Simulation summary

r2SCAN gives an O vacancy (charge +1; the missing O was bonded to 1 In, 1 Ga and 2 Zn; nearest metals In at 1.9 Å, Zn at 2.3 Å, Zn at 2.4 Å, Ga at 2.7 Å and Zn at 3.6 Å) in InGaZnO4 in a low-density amorphous state at 5.24 g/cm³ (remark: not checked against measurements; a learned potential made the glass; this form is never the stable one in HSE06) a standard deviation of the complete electron paramagnetic resonance line shape from hyperfine coupling to indium, gallium and hydrogen nuclei of 569.4 mT, an rms width of the whole ESR spectrum from In, Ga and H hyperfine coupling with the dominant nucleus omitted of 21.1 mT and a spin participation ratio (as a fraction of a cell of about 170 atoms) of 0.032.
HSE06-D3(BJ)//r2SCAN+rVV10 predicts that the reaction O-H* + Ru(dmbd)(CO)3 → O-Ru(CO)3(dmbd·H)* (Ru(dmbd)(CO)3 = tricarbonyl(2,3-dimethylbutadiene)ruthenium) at a full inhibitor layer of acetic acid (bound by AcOH + OH* → C2H3O2* + H2O; 0.7 per nm²) on SiOCH model surface of methylated a-SiO2 (2.8 Si-CH3/nm², 1.4 OH/nm²) (surface cell area 1.45 nm²) (remark: not checked against measurements; one patch of a glass that a learned potential made; the slab may have a lower form) has an energy of the adsorbed products relative to the separated reactants of 1.59 eV.